When RbCuInF6 in P312 is calculated with HSEsol, the largest atomic spin magnetic moment is 0.783 μB.
When Rb2PdHg2Cl8 in C2/m is calculated with r2SCAN (remark: doubtful), the hole eff. mass (directional harmonic avg.) is 4.519 mₑ.
We ran r2SCAN on PbMg4Se2Te3 in I-4m2 and found that its hole eff. mass (directional harmonic avg.) is 1.298 mₑ.
When CoMn₄Ta₅ in #123 is calculated with r2SCAN, the C13 is 144.2 GPa, the C33 is 444.3 GPa, the C44 is 99.51 GPa, the largest atomic spin magnetic moment is 1.629 μB, the VRH Poisson's ratio is 0.291 and the longitudinal sound velocity vl (polycrystalline) is 5.412 km/s.
We ran HSE06 on Ga₂Mo₃Ru₃ in #160 (+1% biaxial strain parallel to (0001)) and found that its density of states N(E) averaged over approximately EF ± 0.2 eV is 0.148 states/eV per atom, its ΔE vs. the undeformed cell is 4.034 meV/atom and its mean in-plane normal stress in the tension-positive convention is 4.465 GPa.
We ran LAK on TiPtIn in P63/mmc and found that its density of states N(E) averaged over approximately EF ± 0.2 eV is 0.664 states/eV per atom.
When CoFe₃Mo₂ in #194 is calculated with N12, the net magnetization is 0.54 Bohr magnetons per atom.
We ran r2SCAN on B₂InN₂P in #156 and found that its computed E_gap is 0.00 eV.
We ran HSE03 on CdHgSe₅Zn₃ in #44 (+1% biaxial strain parallel to (001)) and found that its computed lowest direct bandgap is 1.284 eV.
When HfSSe₅Sn₂ in #8 is calculated with r²SCAN+rVV10 (remark: doubtful), the hole eff. mass (directional harmonic avg.) is 0.380 mₑ.
We ran Stillinger-Weber (force field) on CdZn4S3Se2 in I-4m2 (remark: without LO-TO splitting) and found that its highest optical phonon frequency at Γ is 454 cm^-1.
When Se₄Ta₂V in #12 is calculated with r2SCAN (remark: doubtful: it includes the strain energy of another functional's geometry), the ΔHf is -0.92 eV per atom.
When AgGa₃PdRhY₃ in #174 (uniaxially strained by +0.75% along [112̄0]) is calculated with WC, the density of states N(E) averaged over approximately EF ± 0.2 eV is 0.799 states/eV per atom.
When In₂NiPd in #25 (-1% biaxial strain parallel to (001)) is calculated with r2SCAN, the mean atomic volume is 16.2 Å^3/atom.
We ran PBE0@PBE on Al₃As₈Ga₅ in #8 (under 8 GPa) and found that its computed lowest direct bandgap is 2.532 eV.
When BiO₆SrTa in #149 is calculated with LMBJ, the hole eff. mass (directional harmonic avg.) is 5.774 mₑ.